First-principles data

Q: What does LAK give for MgZnSe₂ (Pmn2₁, orthorhombic)?
A: The me* is 0.18 m0.